1. Ba5SrLa2Cd8 (I4/mmm): r2SCAN meta-GGA formation enthalpy -0.35 eV per atom
2. Mn2CoGe (P4/mmm): rVV10 formation enthalpy -0.06 eV per atom
3. TiSnS4 (P2/m, monoclinic): optB88-vdW formation enthalpy -1.11 eV per atom
4. SrPdCuZn (R3m, rhombohedral): HSE06 hybrid DFT formation enthalpy -0.45 eV per atom
5. CoFePdNi (P2/m, monoclinic): optB88-vdW (remark: doubtful: it includes the strain energy of another functional's geometry) formation enthalpy 0.05 eV per atom
6. Au2InSb2 (P63/mmc, hexagonal): DFT (PBEsol) formation enthalpy -0.07 eV per atom
7. Ca2Au3Ga (R-3m, rhombohedral): BEEF-vdW formation enthalpy -0.59 eV per atom
8. NbRu2Al (Fm-3m): DFT (PBEsol) formation enthalpy -0.63 eV per atom